AlN, Pt_Al center, charge -1, spin 1, about Cs symmetry, nucleus: Al with 4 N at 1.89 to 1.90 Å, 4.95 Å from the atom with the most spin by HSE06 (remark: the isotropic part lacks core polarization) -> isotropic ²⁷Al hyperfine coupling a 8.00 MHz, axial ²⁷Al hyperfine coupling b (A∥ = a + 2b) 0.88 MHz
alpha-Al₂O₃, Zn_Al–Hᵢ complex, charge +2, spin 1, about C1 symmetry, nucleus: Al with 6 O at 1.83 to 2.02 Å, 2.0 Å from the atom with the most spin by r2SCAN on HSE06 geometries (remark: the isotropic part lacks core polarization) -> isotropic ²⁷Al hyperfine coupling a -12.0 MHz, axial ²⁷Al hyperfine coupling b (A∥ = a + 2b) -0.39 MHz